DFT results

* Si₄C₃Ge (Pmm2), under biaxial strain of +2% in the (001) plane: MS-B86bl computed bandgap energy 0.0 eV
* Zn₃Rh₂PtZr₃ (P6̄2m): DFT-HSE06 N(E) within ~0.2 eV of EF 0.556 states/eV per atom
* SrLi2SiTe4 (I-42m): DFT-PBEsol mean atomic volume 29 Å³/atom
* LiScPb2O6 (R3), +1.6% uniaxial strain along [11-20], other dimensions held: DFT-PBEsol computed direct gap Eg,dir 1.218 eV
* SrGeP (P4/nmm): DFT-PBEsol N(E) within ~0.2 eV of EF 0.295 states/eV per atom
* SiGe₅O₁₂ (P1): DFT-HSE06 (remark: doubtful: it includes the strain energy of another functional's geometry) energy of mixing ΔE_mix (reference states: SiO₂ and GeO₂, both in space group C2/c) 5.021 meV per atom
* Al₂Ni₃CuHf₂ (P4̄m2): r2SCAN+rVV10 mean atomic volume 14 Å³/atom
* In₅Ge (Cmmm): DFT-PBEsol N(E) within ~0.2 eV of EF 0.471 states/eV per atom, intraband plasma frequency ωp (isotropic average) 8.662 eV, (ρλ)_avg over directions 8.304 10⁻¹⁶ Ω m²
* MoWSc₂ (P4mm): PET-OMat-S (machine-learned potential) (remark: without LO-TO splitting) highest phonon wavenumber at q = 0 (without LO–TO splitting) 244 cm-1
* AlCuNi₂ (Pmmm): DFT-r2SCAN electron-phonon coupling constant λ 0.137, electron mean free path (EMFP) at 300 K 21.27 nm
* ScBa₂O₄ (I4/mmm): SevenNet-0 (machine-learned potential) GH 36.93 GPa, VRH Young's modulus 96.91 GPa, c11 151.7 GPa, c12 46.36 GPa, c13 54.99 GPa, c33 157.7 GPa
* Sn₂Cs₂Br₃Cl₂I (Amm2): DFT (LDA) (remark: doubtful: the cell and its end members may not have kept one structure) energy of mixing ΔE_mix (reference states: Cs₂Sn₂Cl₅I and Cs₂Sn₂Br₅I, both in space group Amm2) 5.005 meV per atom
* NiAs-type SnCu (P63/mmc): DFT-HSE06 (remark: without LO-TO splitting) highest phonon wavenumber at q = 0 (without LO–TO splitting) 225 cm-1
* WRuN (C2/m): DFT-HSE06 computed bandgap energy 0.0 eV
* WTa₂Ge₆ (C222): r2SCAN+rVV10 mean atomic volume 16 Å³/atom
* ZnSc₂SiO₆ (R3): DFT-HSE06 computed bandgap energy 5.8 eV